Calculated properties

Calculations on interstitial H in amorphous In-Sn oxide (In:Sn = 5:1) (charge -1, as a hydroxyl whose O is bonded to In at 2.06 Å, In at 2.08 Å, with the next O 1.48 Å from H) with DFT (r2SCAN) (remark: a learned potential made the glass; this method's wavenumbers just missed their lab check) yield a harmonic O–H stretch wavenumber of 2801 cm⁻¹, a bond length d(O-H) of 1.008 Å and a Bader atomic charge of H of 0.63 e.

With r2SCAN+rVV10//rev-vdW-DF2, we obtain for the reaction Ru(hfac)2(CO)2* → Ru(CF3C(O)CC(CF3)O)(hfac)(CO)2* + H* on Ru(0001) precovered with 3.8 CO per nm² (1.59 nm² cell, hfac: hexafluoroacetylacetonate) (remark: the same calculation in rev-vdW-DF2 missed its lab check on clean surfaces' barriers; the barrier may be too high, as the path starts above the reactants' lowest state) an E_a from the adsorbed reactant of 0.92 eV and a change in apparent activation energy relative to the clean surface, both measured from the gas phase of 0.25 eV.

Calculations on the reaction AlH3(N(CH3)3)* → AlH3* + N(CH3)3* on Al/Ir-terminated IrAl(110) precovered with 2.9 CH2CHCH2 per nm² (1.02 nm² cell) with harmonic transition-state theory on optB88-vdW//rev-vdW-DF2 (remark: the same calculation in rev-vdW-DF2 missed its lab check on clean surfaces' barriers; a bond is so stretched that an adsorbate may be little more than its pieces; the barrier may be far too high, as the path may not begin at the reactant's lowest pose; only an estimate, as no saddle converged; may be too fast, as any rise to the separated fragments isn't counted) yield a log10 k_fwd (s⁻¹) at 200 °C of 6.4, a log10 k_fwd (s⁻¹) at 300 °C of 7.6 and a log10 k_fwd (s⁻¹) at 400 °C of 8.5.

With DFT-PBEsol, we obtain for Ni (space group Fm-3m) (in tension along [111], other stresses relaxed) a total magnetization per 1-atom cell under 0% tensile strain of 0.62 μB, a total magnetization per 1-atom cell under 1% tensile strain of 0.62 μB, a total magnetization per 1-atom cell under 2.5% tensile strain of 0.63 μB, a total magnetization per 1-atom cell under 5% tensile strain of 0.63 μB, a total magnetization per 1-atom cell under 7.5% tensile strain of 0.64 μB and a total magnetization per 1-atom cell under 10% tensile strain of 0.64 μB.